Calculated properties

compound  case  functional  remark  Arrhenius activation energy for reaction from the adsorbed state (250 °C) [eV]  log10 k_fwd (k_fwd in s⁻¹, adsorbed reactant) at 250 °C
methylated amorphous SiO2 with 2.8 Si-CH3/nm² and 1.4 OH/nm² (model of SiOCH)  reaction O-H* + Ru(acac)2(CO)2 → O-Ru(acac)(CO)2* + Hacac (Ru(acac)2(CO)2 = bis(acetylacetonato)dicarbonylruthenium) at a full inhibitor layer of acetic acid (bound by AcOH + OH* → C2H3O2* + H2O; 0.7 per nm²), 1.45 nm² supercell, gas pressure 10 Pa  transition-state theory on rev-vdW-DF2//r2SCAN+rVV10  not checked against measurements; crowded by its periodic images; from a constrained structure, not a true saddle; one patch of a glass that a learned potential made; the slab may have a lower form; the top may be a constrained point on the way into the layer; with estimated vibrations  1.98  -7.4